Calculated properties

| crystal | symmetry | theory | result |
|---|---|---|---|
| InRhTaLi | F$\bar{4}$3m | r²SCAN | calculated lowest direct bandgap 1.48 eV |
| ScBiO$_3$ | R3c | HSE06 | calculated energy band gap 4.29 eV |
| TiGeO$_4$ | Cmmm | r²SCAN+rVV10 | density 5.20 g/cm³; formation energy ΔE$_{cp}$ relative to the most competing phases 13 meV per atom; E$_{coh}$ 6.02 eV/atom |
| Sr$_6$CBi$_2$ | Fm$\bar{3}$m | r²SCAN | ΔE$_f$ -0.56 eV/atom |
| BiHf$_3$ | P4$_2$/n | Meep, on r²SCAN | contrast for dense lines and spaces on the mask 94.9 %; mask's best-focus shift between two pitches 6.0 nm |
| NaGaTe2 | Pna21 | r²SCAN | optical dielectric constant 6.00; lowest zone-centre optical mode frequency 30 cm⁻¹; highest zone-centre vibrational frequency including the LO shift 238 cm⁻¹; mean polar phonon frequency 136 cm⁻¹ |
| Co$_6$CaO$_{12}$ | P$\bar{1}$ | r²SCAN+U | density 4.35 g/cm³; formation energy ΔE$_{cp}$ relative to the most competing phases 87 meV per atom |
| GaAl3 | R-3m | r²SCAN | density 3.87 g/cm³; formation energy ΔE$_{cp}$ relative to the most competing phases 49 meV per atom; E$_{coh}$ 3.36 eV/atom; D(E$_F$) 0.39 per eV per atom |